Task: estimate the RPBE on rescaled r2SCAN geometries result for a free-standing (111) slab, 1.12 nm thick, of OsAl in No. 221 (13-layer slab, Al-terminated on both sides) (remark: not checked against measurements).
Answer: energy per atom relative to the bulk crystal at 0 K (excess atoms referenced to Al metal) 0.287 eV atom⁻¹ and nominal-area surface energy γ (0 K, excess atoms at the chemical potential of bulk Al metal) 1.87 J/m²

Q: What does RPBE on rescaled r2SCAN geometries give for a free-standing (10-10) slab, 0.76 nm thick, of Ti in No. 194 (6 atomic planes, both surfaces ending in Ti 0.85 Å above the adjacent plane as cut) (remark: not checked against measurements; the relaxation wasn't fully converged)?
A: The energy per atom relative to the bulk crystal at 0 K is 0.540 eV atom⁻¹ and the excess energy normalized by the nominal surface area at 0 K is 1.86 J/m².